DFT results

Q: What does rMS-RPBEl give for a Pb_In center (site 2 of 2) in orthorhombic In3BiTe4 in Pmmn (1 in 12) (remark: doubtful: it includes the strain energy of another functional's geometry)?
A: The substitution energy is -0.1 eV.

Task: estimate the PBEsol result for an Ir_Pt center in C15 YbPt2 (1 in 16).
Answer: substitution energy 0.6 eV

Task: estimate the HSE06 result for a Sn_Sb center (site 4 of 6) in orthorhombic ordered In0.625Al0.375Sb in Amm2 (1 in 16) (remark: doubtful: it includes the strain energy of another functional's geometry).
Answer: substitution energy 1.2 eV

Task: estimate the SCAN+rVV10 result for Zn substituting for Al in Mg2AgAlTe4 in I-42m (1 in 5) (remark: doubtful: it includes the strain energy of another functional's geometry).
Answer: substitution energy 1.3 eV

Q: What does LDA give for a Br_Se center (3-fold site) in orthorhombic AgSe3I in Pmna (1 in 24) (remark: doubtful: it includes the strain energy of another functional's geometry)?
A: The substitution energy is 0.6 eV.

Q: What does HSE06 give for a Bi_Ag center in cubic PtAg3 in Pm-3m (1 in 24)?
A: The substitution energy is -0.4 eV.

Q: What does PET-OMat-S+D3(BJ) (machine-learned potential) give for a Te_S center (site 1 of 6) in monoclinic BiAs3S6 in P2_1/m (1 in 24)?
A: The substitution energy is 0.4 eV.

Q: What does PBEsol give for a Si_Bi center (next to 8 Bi and 4 Ca) in tetragonal CaLaBi6 in P4/mmm (1 in 24) (remark: doubtful)?
A: The substitution energy is 1.1 eV.

Task: estimate the PET-OMat-S (machine-learned potential) result for Y substituting for Sr in tetragonal SrTiO3 in I4/mcm (1 in 8).
Answer: substitution energy -0.7 eV

Q: What does BEEF-vdW give for a Cr_Ti center in cubic Laves phase TiCo2 (1 in 8) (remark: doubtful)?
A: The substitution energy is 1.1 eV.

Task: estimate the TM result for a Nb_Hf center in AlB2-type HfB2 in P6/mmm (1 in 8).
Answer: substitution energy 0.9 eV

Task: estimate the r2SCAN+SOC result for an Au_Ag center in tetragonal BaMg2AgZn in I4mm (1 in 9).
Answer: substitution energy -1.1 eV

Q: What does r2SCAN give for an Au_Rh center in tetragonal ScRhGa5 in P4/mmm (1 in 4)?
A: The substitution energy is 1.9 eV.

Q: What does r2SCAN give for a W_Sc center in monoclinic ScTe2 in C2/m (1 in 10)?
A: The substitution energy is 4.6 eV.

Q: What does PBEsol give for a Sn_Ti center (site 2 of 3) in monoclinic SrPb2Ti3O9 in Pm (1 in 6)?
A: The substitution energy is 4.8 eV.

Q: What does PBEsol give for S substituting for Se (next to 4 Cu) in Cu4TeSe5 in Pmmn (1 in 20)?
A: The substitution energy is -0.3 eV.

Q: What does PET-OMat-S (machine-learned potential) give for a Sb_Pb center (site 1 of 6) in trigonal Pb6SSe2Te3 in P3m1 (1 in 18)?
A: The substitution energy is 1.0 eV.

Task: estimate the rev-vdW-DF2 result for a Hg_Al center (11-fold site) in delta-Al3Ni2 in P-3m1 (1 in 18) (remark: doubtful: it includes the strain energy of another functional's geometry).
Answer: substitution energy 1.7 eV

Task: estimate the SCAN result for an Al_Co center in hexagonal CoWP2 in P6_3/mmc (1 in 8) (remark: doubtful: it includes the strain energy of another functional's geometry).
Answer: substitution energy 1.4 eV

Task: estimate the r2SCAN result for Pb substituting for In (site 2 of 3) in Cu4In3Sn in Pmm2 (1 in 12).
Answer: substitution energy 0.3 eV

Q: What does OFR2 give for a Sn_Ta center in trirutile-type NiTa2O6 (1 in 8) (remark: doubtful: it includes the strain energy of another functional's geometry)?
A: The substitution energy is 5.4 eV.

Q: What does HSE06 give for a Pt_Pd center (site 4 of 4) in tetragonal Y2ZrPd9 in P4/mmm (1 in 18) (remark: doubtful: it includes the strain energy of another functional's geometry)?
A: The substitution energy is -0.3 eV.

Q: What does HSE06 give for Bi substituting for Y in β-Y2Si2O7 in C2/m (1 in 6)?
A: The substitution energy is 7.0 eV.

Task: estimate the WC result for a Sb_Se center (next to 6 Ge) in monoclinic Sn2Ge5Se2Te5 in Cm (1 in 6) (remark: doubtful: it includes the strain energy of another functional's geometry).
Answer: substitution energy 1.0 eV